A neutral tin-on-cobalt antisite in quaternary Heusler MnCoNiSn (32 atoms per supercell) was studied in LDA, where its near-Fermi-level density of states (DOS, window half-width ≈ 0.4 eV) equals 0.802 states/eV per atom, its spin polarisation in the vicinity of the Fermi level equals -30.62 %, its M$_{tot}$ per cell equals 34.89 μ_B and its highest spin magnetic moment among all atomic sites equals 3.253 μ_B.
A substitutional bismuth impurity at the platinum site (next to 1 S, 3 Se and 2 Te) in monoclinic Pt5 S5 Se3 Te2 in Cm, no. 8 (dopant: Bi, 20%) was studied in LAK, where its near-Fermi-level density of states (DOS, window half-width ≈ 0.4 eV) equals 0.225 states/eV per atom.
Within PBEsol, a neutral tantalum-on-hafnium antisite in tetragonal Hf1 N2 Ta2 Zr1 in P4mm, no. 99 (24 atoms per supercell) is found to have a near-Fermi-level density of states (DOS, window half-width ≈ 0.4 eV) of 0.551 states/eV per atom.
A neutral nitrogen vacancy (site 1 of 2) in trigonal C1 N2 Ta6 in P312, no. 149 (27 atoms per supercell) was studied in PBE, where its near-Fermi-level density of states (DOS, window half-width ≈ 0.4 eV) equals 0.456 states/eV per atom.
GeSiCSn in P3m1 was studied in AM05, where its near-Fermi-level density of states (DOS, window half-width ≈ 0.4 eV) equals 0.089 states/eV per atom.
Within PBE, tetragonal C4 Hf1 Nb2 Ta1 in P4/mmm, no. 123 (remark: doubtful) is found to have a near-Fermi-level density of states (DOS, window half-width ≈ 0.4 eV) of 0.328 states/eV per atom.
hexagonal Laves phase ScOs$_2$ was studied in PBE, where its near-Fermi-level density of states (DOS, window half-width ≈ 0.4 eV) equals 0.915 states/eV per atom.
Within PBE, a neutral Zr vacancy in HfZrTiN3 in I4mm (30-atom cell) is found to have a near-Fermi-level density of states (DOS, window half-width ≈ 0.4 eV) of 0.299 states/eV per atom.